When the 99Ru Mössbauer spectrum of Sc3RuIn3Sn2 [P-62m] is calculated with DFT-r2SCAN, the δ(Ru) relative to metallic Ru is -0.37 mm/s, the Ru quadrupole coupling constant is 0.31 mm/s, the Vzz at the Ru nucleus is 3.98 ×10²¹ V/m² and the Ru quadrupolar asymmetry parameter ηQ is 0.00. When the 99Ru Mössbauer resonance in Sc₄RuCu₂In [#166] is calculated with DFT-r2SCAN, the δ(Ru) relative to metallic Ru is 0.20 mm/s, the Ru quadrupole coupling constant is 0.35 mm/s, the Vzz at the Ru nucleus is 4.48 ×10²¹ V/m² and the Ru quadrupolar asymmetry parameter ηQ is 0.00. We ran DFT-r2SCAN on the 99Ru Mössbauer resonance in HoRu₂Ge₂ [#139] and found that its δ(Ru) relative to metallic Ru is -0.45 mm/s, its Ru quadrupole coupling constant is 0.35 mm/s, its Vzz at the Ru nucleus is 4.54 ×10²¹ V/m² and its Ru quadrupolar asymmetry parameter ηQ is 0.00. We ran DFT-r2SCAN on the 99Ru Mössbauer resonance in Zr₂Ta₃Ru [#194] and found that its δ(Ru) relative to metallic Ru is 0.23 mm/s, its Ru quadrupole coupling constant is 0.38 mm/s, its Vzz at the Ru nucleus is 4.94 ×10²¹ V/m² and its Ru quadrupolar asymmetry parameter ηQ is 0.00.